DFT results

GaGeS (R$\bar{3}$m)
functional: optPBE-vdW
formation energy from the elements: -0.46 eV/atom

WSiGe (P3212)
functional: DFT (r2SCAN)
formation energy from the elements: 0.03 eV/atom

barium calcium zinc germanide BaCaZn$_2$Ge$_2$ (P$\bar{3}$m1)
functional: hybrid DFT (HSE06)
formation energy from the elements: -0.56 eV/atom

beryllium lithium chloride BeLi$_2$Cl$_4$ (I$\bar{4}$2m)
functional: r²SCAN+SOC
formation energy from the elements: -1.90 eV/atom
experiment: BeLi2Cl4 (phase not stated): formation enthalpy -1320 kJ/mol (298 K)

TiGeN2O (Cc)
functional: MACE-MPA-0 (machine-learned potential)
formation energy from the elements: -1.23 eV/atom

CsTaO$_3$ (cesium tantalate) (Cmmm)
functional: DFT (LDA)
remark: doubtful: it includes the strain energy of another functional's geometry
formation energy from the elements: -2.83 eV/atom

praseodymium indium selenide PrInSe$_2$ (Amm2)
functional: DFT-PBEsol
formation energy from the elements: -1.29 eV/atom

intermetallic TiNb$_2$Fe$_2$Pd (I4mm)
functional: DFT (r2SCAN)
formation energy from the elements: -0.08 eV/atom

MgCd4O5 (I4/m)
functional: RPA@r²SCAN
formation energy from the elements: -1.58 eV/atom

In$_4$Al$_2$NAs$_5$ (Pm)
functional: hybrid DFT (HSE06)
formation energy from the elements: -0.28 eV/atom

intermetallic Pt$_5$Sn (P$\bar{6}$2m)
functional: PET-OMat-S (machine-learned potential)
formation energy from the elements: -0.19 eV/atom

TiZrSi2 (C2/m)
functional: PET-MAD-S 1.6 (machine-learned potential)
formation energy from the elements: -0.49 eV/atom

Zr2SiGeO8 (I-4m2)
functional: DFT-PBEsol
formation energy from the elements: -2.91 eV/atom

VPtS$_3$Te (P3m1)
functional: DFT (LDA)
remark: doubtful: it includes the strain energy of another functional's geometry
formation energy from the elements: -0.57 eV/atom

lanthanum zinc silver germanide La$_2$ZnAgGe$_2$ (P$\bar{6}$m2)
functional: r²SCAN+SOC
formation energy from the elements: -0.71 eV/atom

Pt$_2$GeSi (Pmn2$_1$)
functional: AM05
formation energy from the elements: -0.62 eV/atom